Calculated properties

ωB97M-V//ωB97X-D3(BJ) predicts that the gas-phase dissociation MoCpH⁺ → MoCp + H⁺ (remark: not checked against measurements) has a dissociation energy D_0 of 10.24 eV.
DFT-PBEsol gives the type-B ledge (close-packed, with a triangular microfacet as its riser) on the (111)-oriented surface of nickel disilicide (NiSi$_2$) (fluorite structure, unreconstructed, terrace ending in a whole Si-Ni-Si layer, one layer high, from the vicinal (553) surface with terraces 14.3 Å wide, third lowest-energy edge termination in PBEsol at midway chemical potentials, whose least coordinated atom is Si with 4 neighbours, with 1 more Si atom per period than the crystal and its terraces would have, mean over the Ni atoms with 7 neighbours within 2.80 Å) a displacement u$_⊥$ from the bulk lattice site (normal to the vicinal plane, positive outwards) of -0.02 Å, an average change from bulk in the lengths of bonds to neighboring atoms of -0.6 % and an occupied d-band center relative to the Fermi level of -3.23 eV.
r2SCAN+rVV10 gives a cluster of 3 Cu atoms on a single layer of 1T-PtSe$_2$ (unreacted with the surface) (remark: this method missed its lab check; rests on an intact structure that is metastable against reacting with the surface) an energy of the heaped or upright form less the flat-lying form of -0.07 eV.
LAK on r2SCAN geometries gives an O atom (bonded to 1 Ga and 3 Zn at 1.92 to 2.05 Å) in non-crystalline Ga-Zn oxide of metal composition Ga:Zn = 1:1 (sample 1, generated by quenching, no defect introduced) (remark: such values missed their lab check; a learned potential made the glass) a nuclear quadrupole coupling constant C_Q of ¹⁷O of 1.86 MHz.
r2SCAN molecular dynamics gives one impact of a neutral 6.8 eV Xe atom on bare Pt(111) (incident at 30° from the normal, on a line that passes 0.92 Å from Pt at the top and 1.86 Å from Pt at the top, slab at 0 K, depths below the host's highest atom, negative above it) (remark: one trajectory, not a mean) a kinetic energy (KE) of the substrate atoms at a simulation time of 347.8 fs of 2.07 eV.
optB88-vdW//rev-vdW-DF2 gives O atom adsorbed on Ru(0001) at a CO precoverage of 5.9 nm⁻² (A = 1.02 nm²) (remark: the same calculation in rev-vdW-DF2 missed its lab check on clean surfaces) a formation energy referenced to gas-phase H$_2$O and H$_2$ of -0.53 eV and a weakening of adsorption relative to the clean surface (positive if weaker) of 0.15 eV.
r2SCAN molecular dynamics gives the As primary knock-on atom (PKA) in gallium(III) arsenide (GaAs) (space group F$\bar{4}$3m, no. 216) (144-atom simulation box at 0 K, 4 bonded Ga neighbours, impulse along [0.75 0.4 1] at 54° to the direction towards one of them, As atom 3.8 Å forward along the recoil axis and 1.3 Å off it) a max. PKA displacement (E$_{PKA}$ = 6.91 eV) of 2.09 Å, a max. PKA displacement (E$_{PKA}$ = 8.29 eV) of 2.33 Å, a max. PKA displacement (E$_{PKA}$ = 9.95 eV) of 2.65 Å, a max. PKA displacement (E$_{PKA}$ = 11.9 eV) of 3.49 Å, a max. PKA displacement (E$_{PKA}$ = 13.1 eV) of 4.08 Å and a max. PKA displacement (E$_{PKA}$ = 14.3 eV) of 5.11 Å.
HSE06 on r2SCAN geometries gives an H atom (neighbours Zn at 1.63 Å (which has 3 O), Zn at 1.74 Å (3 O); nearest O at 2.91 and 2.92 Å; H at 2.21 Å) at an O vacancy holding two H (charge +1; as two H on metals; the missing O was bonded to 1 Ga and 3 Zn; nearest metals Zn at 1.8 Å, Zn at 1.9 Å, Zn at 2.6 Å, Ga at 3.1 Å and In at 3.4 Å) in non-crystalline InGaZnO$_4$ (remark: a learned potential made the glass; the structure isn't a minimum in HSE06; this form is never the stable one in HSE06) a s-projected atomic spin population (PAW sphere) of 0.028 electrons.